DFT results

epsilon-Bi₂O₃ in Pccn, (001) in-plane biaxial strain of -3.6%
functional: DFT (r2SCAN)
conduction-band effective mass: 0.50 m_0

LuRhH₆ in R-3m
functional: DFT (PBEsol)
conduction-band effective mass: 0.49 m_0

Cu₂MgSiSSe₃ in Cm
functional: PBEsol+U
conduction-band effective mass: 0.16 m_0

zinc-blende MgSe in F-43m, +2.25% shear strain between [001] and [110]
functional: GLLB-SC
conduction-band effective mass: 0.24 m_0

LiNiO₆I in P312
functional: PBEsol+U
conduction-band effective mass: 2.53 m_0

CaBi₂O₆ in P-31m, +1% (10-10) biaxial strain, out-of-plane dimension fixed
functional: mBJ
conduction-band effective mass: 0.57 m_0

C₄H₁₀Se in P1
functional: TM
conduction-band effective mass: 1.01 m_0

Mg₂Zn₄Se₅Te in Cm, (100) in-plane biaxial strain of +2%
functional: DFT (PBEsol)
conduction-band effective mass: 0.11 m_0

TeAsI in C2/m
functional: r2SCAN+D3(BJ)
conduction-band effective mass: 0.25 m_0

corundum-type In2O3 in R-3c
functional: HLE16
conduction-band effective mass: 0.23 m_0
lab value: In2O3 (Ia-3): electron mass 0.3 m_e (density-of-states)

Sc4TeSe5 in C2, +2.4% uniaxial strain along [100]
functional: hybrid DFT (HSE06)
remark: doubtful
conduction-band effective mass: 1.09 m_0

Rb₂Ge₂Se₅ in P2₁/c, at the lattice parameters of K₂Ge₂Se₅
functional: DFT (PBEsol)
conduction-band effective mass: 0.36 m_0